Calculated properties

InGaZnO4 (amorphous, low density, 4.75 g/cm³), O atom (bonded to 1 In, 1 Ga and 1 Zn at 1.85 to 2.12 Å), quenched, defect-free, sample ID 5; HSE06 on r2SCAN geometries (remark: such values missed their lab check; a learned potential made the glass); ¹⁷O quadrupolar coupling constant C_Q 5.21 MHz